First-principles data

* rhombohedral C27H34N6RuSi3 in R3: r2SCAN + SOC valence spin splitting 46 meV, conduction spin splitting 1 meV
* monoclinic ordered Ta0.5Nb0.5W0.5Mo1.5 in P21/m: DFT-r2SCAN permittivity at 633 nm (ε1) -3.0, permittivity at 633 nm (ε2) 27